crystal, space group, functional, result
TiAu4In, Pmmm, DFT (r2SCAN), In quadrupolar coupling magnitude 7.65 MHz; highest NQR transition frequency for In 1.23 MHz
RbTaTeO6, P-31c, DFT (r2SCAN), mean atoms-in-molecules (AIM) basin volume for Rb 27.4 Å³; mean atoms-in-molecules (AIM) basin volume for Ta 9.3 Å³; mean atoms-in-molecules (AIM) basin volume for Te 8.7 Å³; mean atoms-in-molecules (AIM) basin volume for O 16.6 Å³
CsPuGeSe3, P21/m, r2SCAN+rVV10, electron effective mass for density of states calculations 1.2 m0; effective density of states in the conduction band at 300 K 3.3e+19 cm^-3; spacing of the two lowest conduction bands in the spin channel of the CBM 0.25 eV; opposite-spin CB edge relative to the overall CB minimum 0.02 eV; effective hole mass 5.9 m0; valence-band density-of-states effective mass 5.6 m0
Ra2ScPaO6, Fm-3m, hybrid DFT (HSE06), computed band-gap energy 5.3 eV
Cu3Ga4, C2/m, DFT (r2SCAN), λ_dip (reflectance) 650 nm; reflectance at the dip minimum 69 %
Ti2NiRu, P4/mmm, DFT (r2SCAN), λ_dip (reflectance) 480 nm; reflectance at the dip minimum 49 %
CaMo2O4, Cm, r2SCAN+U, mean Bader charge on calcium atoms 1.58 e; mean Bader charge on molybdenum atoms 1.89 e; mean Bader charge on oxygen atoms -1.34 e
Cs4Y3UTe8, R-3m, r2SCAN+rVV10, N_v at 300 K 1.5e+20 cm^-3; energy separation to the next valence band of the same spin 0.00 eV; absolute energy difference between the majority- and minority-spin VBMs 1.30 eV
YPd3Au4, Immm, DFT (r2SCAN), resistivity–mean free path product along the worst axis 26.9 ×10⁻¹⁶ Ω m²
Ra2ZnAs2, Ibam, r2SCAN+rVV10, mean atomic volume 32 A^3/atom
Sr3Ag2Ga4, C2/m, DFT (r2SCAN), interband ε_2 at 0.5 eV 50; interband ε_2 at 0.75 eV 46; interband ε_2 at 1 eV 28; interband ε_2 at 1.25 eV 26; interband ε_2 at 1.5 eV 23; interband ε_2 at 2 eV 12
ordered W0.25Mo0.75, Pm-3n, DFT (r2SCAN), electric field gradient V_zz at W 0.00 ×10²¹ V/m²; electric field gradient V_zz at Mo 3.59 ×10²¹ V/m²; EFG asymmetry (Mo) 0.00; Mo quadrupolar coupling magnitude 1.91 MHz; highest NQR transition frequency for Mo 0.572 MHz
Sr6As2PSe, P21/c, r2SCAN+rVV10, net magnetic moment μ 0.1 μB per atom
CaPt2ZnAl, I-4m2, DFT (r2SCAN), mean atoms-in-molecules (AIM) basin volume for Ca 13.3 Å³; mean atoms-in-molecules (AIM) basin volume for Pt 29.5 Å³; mean atoms-in-molecules (AIM) basin volume for Zn 13.5 Å³; mean atoms-in-molecules (AIM) basin volume for Al 7.2 Å³
C6H4Cl3CsN2O3, P21/m, r2SCAN+rVV10, ∂E_g/∂p -123 meV/GPa; computed band gap volume deformation potential 2.30 eV; computed V(∂E_g^dir/∂V) 2.26 eV; inverse volume compressibility 18.7 GPa
TiPO4 (titanium(III) phosphate), Pnma, r2SCAN+U, energy above the convex hull 35 meV/atom; theoretical density 3.30 g cm⁻³